DFT results

PrSn2 in Cmmm was studied in r²SCAN, where its ΔEf equals -0.7 eV/atom.

Within r²SCAN, Ni5GeAs in P63cm is found to have a ΔEf of -0.2 eV/atom.

W23Rh48Si in Pm was studied in r²SCAN, where its ΔEf equals -0.3 eV/atom.

Within r²SCAN, Ba4Ge2O in P2_1/m, monoclinic is found to have a ΔEf of -1.2 eV/atom.

Ti3Hf2Ge4 in Pnma, orthorhombic was studied in r2SCAN+rVV10, where its ΔEf equals -0.9 eV/atom.

IrPrCl in R-3m, rhombohedral was studied in r2SCAN+rVV10, where its ΔEf equals -1.6 eV/atom.

Lu5Pt3 in P63/mcm was studied in r²SCAN, where its ΔEf equals -1.1 eV/atom.

Within r²SCAN, Ir3Ge in I4/mcm, tetragonal is found to have a ΔEf of -0.1 eV/atom.

Ni in Fm-3m, cubic was studied in r2SCAN+rVV10, where its ΔEf equals 0.0 eV/atom.

Within r²SCAN, V3AlC2 in P63/mmc is found to have a ΔEf of -0.6 eV/atom.

Within r2SCANh, Ti8CrLa7Sb8O48 in P312, trigonal is found to have a ΔEf of -2.8 eV/atom.

Within r2SCAN+rVV10, URb2Si4O12 in P-1, triclinic is found to have a ΔEf of -3.0 eV/atom.